First-principles data

Compound; Symmetry; Case; experiment; Method; Remark; Result
rhombohedral Sc2BiS; R-3m; -; -; DFT-r2SCAN; -; "lattice parameter along the a axis 3.902 Å; c-axis lattice parameter 19.97 Å; theoretical density 6.262 g/cc; average distance from each atom to its closest neighbor 2.731 Å; smallest interatomic separation 2.653 Å"
ZrNi4Ga; F-43m; neutral Ni vacancy, 24-atom cell; -; r²SCAN-L; -; DOS near E_F (about ±0.4 eV) 0.830 states/eV per atom
V; Im-3m; (0001) surface, 10.6 Å film; V (bcc, Im-3m): mean surface energy = 2.5 J/m²; rev-vdW-DF2; doubtful: it includes the strain energy of another functional's geometry; surface energy γ 2.92 J/m2
trigonal SrRhO6At; P312; (11-20) surface plane, 5.4 Å film; -; DFT-PBEsol; -; ionization energy 5.16 eV